Computed values

## bond-breaking step CH₃OH* → CH₂OH* + hydrogen adatom on ruthenium (101̄5) with a preadsorbed CO density of 8.9 nm⁻², A = 1.35 nm²
RPBE//rev-vdW-DF2 results
remark: the barrier may be too high, as the path starts above the reactants' lowest state; the layer rearranges into a higher form than its reference, and a lower one may exist; the search may have missed a lower arrangement of the layer
reverse Ea relative to isolated adsorbed products: 0.28 eV
transition-state energy relative to that on the clean surface, both referenced to the gas phase: 1.01 eV

## reaction SiH₂SiH₂* → 2 SiH₂* on Si-terminated Mo₃Si(110) precovered with 5.9 O per nm², A = 1.35 nm²
optB88-vdW//rev-vdW-DF2 results
remark: the same calculation in rev-vdW-DF2 missed its lab check on clean surfaces' barriers; the layer rearranges into a higher form than its reference, and a lower one may exist; the saddle has no imaginary mode on a rigid slab
reverse Ea relative to isolated adsorbed products: 0.46 eV